Calculated properties

With B3LYP-D4/C-PCM, we obtain for aqueous-phase Si–Si bond scission by water (aided by H<sub>3</sub>PO<sub>4</sub>) in the SiH<sub>2</sub>(SiH<sub>3</sub>)-SiH<sub>3</sub> cluster model of Si (3 additional explicit water molecules, 1 M etchant, direct pathway without adduct formation) (remark: this method missed its lab check) a Gibbs free energy rise ΔG (25 °C, between the two barrier-defining points of ωB97M-V) of 158.7 kJ mol⁻¹.

With B3LYP-D4/C-PCM, we obtain for Ge-H bond cleavage in Ge(SiH<sub>3</sub>)F<sub>2</sub>-H (SiGe cluster model) by aqueous HF (extra explicit waters: 3, etchant: 1 M, mechanism: associative) (remark: this method missed its lab check; ωB97M-V's barriers for Ge and SiGe are far above those from measured etch rates) a Gibbs free energy rise ΔG (25 °C, between the two barrier-defining points of ωB97M-V) of 124.1 kJ mol⁻¹.

With B3LYP-D4/C-PCM, we obtain for the attack of aqueous OH⁻ on SiGe beneath its native oxide (modeled by the Ge(OSiH<sub>3</sub>)<sub>3</sub>-SiH<sub>3</sub> cluster) with rupture of the Ge–Si bond (extra explicit waters: 3, etchant: 1 M, mechanism: associative) (remark: this method missed its lab check; ωB97M-V's barriers for Ge and SiGe are far above those from measured etch rates) a Gibbs free energy rise ΔG (25 °C, between the two barrier-defining points of ωB97M-V) of 118.1 kJ mol⁻¹.

Calculations on Si–H bond cleavage in SiHF<sub>2</sub>-H by OH⁻ in aqueous solution (extra explicit waters: 3, etchant: 1 M, mechanism: associative) with B3LYP-D4/C-PCM (remark: this method missed its lab check; another path, with a much lower barrier, may be taken instead) yield a Gibbs free energy rise ΔG (25 °C, between the two barrier-defining points of ωB97M-V) of 90.8 kJ mol⁻¹.

With B3LYP-D4/C-PCM, we obtain for the rupture of the silicon–silicon bond in a Si(SiH<sub>3</sub>)<sub>2</sub>(OH)-SiH<sub>3</sub> cluster representing silicon by HF together with H<sub>3</sub>O⁺ in aqueous medium (3 additional explicit water molecules, 1 M preassociated etchant, associative pathway) (remark: this method missed its lab check) a Gibbs free energy rise ΔG (25 °C, between the two barrier-defining points of ωB97M-V) of 133.6 kJ mol⁻¹.

Calculations on the aqueous cleavage of the Si-N bond of SiF2-NH in the ring SiF2NH(SiH2NH)2 (a cluster model of silicon nitride) by F⁻ (extra explicit waters: 3, etchant: 1 M, mechanism: associative) with B3LYP-D4/C-PCM (remark: this method missed its lab check; ωB97M-V's Si-N barriers are far below those from measured etch rates) yield a Gibbs free energy rise ΔG (25 °C, between the two barrier-defining points of ωB97M-V) of 75.7 kJ mol⁻¹.

Calculations on the Si-N cleavage reaction in silicon nitride wet etching by aqueous OH⁻ (model cluster Si(NH<sub>2</sub>)<sub>2</sub>(OH)-NH<sub>2</sub>) (extra explicit waters: 3, etchant: 1 M, mechanism: associative) with B3LYP-D4/C-PCM (remark: this method missed its lab check; ωB97M-V's Si-N barriers are far below those from measured etch rates) yield a Gibbs free energy rise ΔG (25 °C, between the two barrier-defining points of ωB97M-V) of 74.1 kJ mol⁻¹.

Calculations on the aqueous cleavage of the Si-O bond of Si(OSiH3)2F-OSiH3 (a cluster model of SiO2) by water (helped by ethylenediamine) (3 further explicit waters, etchant at 1 mol/L, associative path) with B3LYP-D4/C-PCM (remark: this method missed its lab check) yield a Gibbs free energy rise ΔG (25 °C, between the two barrier-defining points of ωB97M-V) of 32.2 kJ mol⁻¹.

Calculations on the aqueous cleavage of the Si-H bond of Si(OSiH3)3-H (a cluster model of silicon's native oxide) by water (helped by NH3) (extra explicit waters: 3, etchant: 1 M, mechanism: associative) with B3LYP-D4/C-PCM (remark: this method missed its lab check) yield a Gibbs free energy rise ΔG (25 °C, between the two barrier-defining points of ωB97M-V) of 94.9 kJ mol⁻¹.

Calculations on Ge-Si bond oxidation in an aqueous medium with H<sub>2</sub>O<sub>2</sub> as the oxidizing agent (SiGe represented by a GeF<sub>3</sub>-SiH<sub>3</sub> cluster) (3 more waters included explicitly, 1 mol dm⁻³ etchant, oxidation proceeds stepwise) with B3LYP-D4/C-PCM (remark: this method missed its lab check; another path, with a much lower barrier, may be taken instead; ωB97M-V's barriers for Ge and SiGe are far above those from measured etch rates) yield a Gibbs free energy rise ΔG (25 °C, between the two barrier-defining points of ωB97M-V) of 45.6 kJ mol⁻¹.

With B3LYP-D4/C-PCM, we obtain for the aqueous cleavage of the Si-C bond of SiF3-CH3 (a cluster model of a low-k organosilicate) by F⁻ (1 further explicit water, etchant at 1 mol/L, associative path) (remark: this method missed its lab check; with so few waters the separated reactants lie too high, so the etchant seems too reactive) a Gibbs free energy rise ΔG (25 °C, between the two barrier-defining points of ωB97M-V) of 146.7 kJ mol⁻¹.

Calculations on HF-assisted hydrolysis of the Si–O bond in the SiO<sub>2</sub> cluster model Si(OSiH<sub>3</sub>)<sub>2</sub>F-OSiH<sub>3</sub> in aqueous solution (extra explicit waters: 3, etchant: 1 M, mechanism: associative) with B3LYP-D4/C-PCM (remark: this method missed its lab check) yield a Gibbs free energy rise ΔG (25 °C, between the two barrier-defining points of ωB97M-V) of 78.2 kJ mol⁻¹.

Calculations on the aqueous cleavage of the Zr-O bond of Zr(OH)3-OZr(OH)3 (a cluster model of ZrO2) by OH⁻ (3 further explicit waters, etchant at 1 mol/L, hydrolysis) with B3LYP-D4/C-PCM (remark: this method missed its lab check; the metal has fewer neighbors than in many solids, so may react far more easily than its film; the metal may hold too few waters; ωB97M-V's barriers on metals are below measured ones; forms with a further bridge, which can be much lower, were left out) yield a Gibbs free energy rise ΔG (25 °C, between the two barrier-defining points of ωB97M-V) of 46.2 kJ mol⁻¹.

With B3LYP-D4/C-PCM, we obtain for hydrolysis of the Zr–N bond by liquid water in the Zr(OH)<sub>3</sub>-NHZr(OH)<sub>3</sub> cluster model of an oxidized zirconium nitride surface (extra explicit H2O: 3, medium: pure water, reaction: hydrolysis) (remark: this method missed its lab check; rough, as its top isn't a saddle; the metal has fewer neighbors than in many solids, so may react far more easily than its film; the metal may hold too few waters; ωB97M-V's barriers on metals are below measured ones; forms with a further bridge, which can be much lower, were left out) a Gibbs free energy rise ΔG (25 °C, between the two barrier-defining points of ωB97M-V) of 37.1 kJ mol⁻¹.

Calculations on the aqueous cleavage of the Si-H bond of Si(BH3⁻)(SiH3)(OH)-H (a cluster model of silicon with boron) by HF (3 further explicit waters, etchant at 1 mol/L, associative path) with B3LYP-D4/C-PCM (remark: this method missed its lab check) yield a Gibbs free energy rise ΔG (25 °C, between the two barrier-defining points of ωB97M-V) of 120.5 kJ mol⁻¹.

With B3LYP-D4/C-PCM, we obtain for the aqueous oxidation of the Si-H bond of Si(OSiH3)2(SiH3)-H (a cluster model of silicon's native oxide) by H2O2 (3 further explicit waters, etchant at 1 mol/L, multistep oxidation) (remark: this method missed its lab check) a Gibbs free energy rise ΔG (25 °C, between the two barrier-defining points of ωB97M-V) of 101.4 kJ mol⁻¹.